First-principles data

compound & symmetry & system & functional & work function [eV] \\
\hline
Co$_{2}$Ni$_{3}$As$_{2}$ & Ibam & (110) surface plane, 10.0 Å slab & LDA & 4.74 \\
WP$_{2}$ & Cmc2$_{1}$ & (100) surface plane, 6.3 Å slab & r2SCAN+SOC & 5.03 \\